{"compound": "C₃H₄Cl₂N₄O₄", "space_group": "Cc, No. 9", "method": "r²SCAN+rVV10", "d_NN(H–N) [Å]": 1.02, "d_NN(C–H) [Å]": 1.09, "d_NN(O–N) [Å]": 1.20, "d_NN(C–N) [Å]": 1.31, "first-neighbor distance r(C–C) [Å]": 1.51, "d_NN(C–Cl) [Å]": 1.72}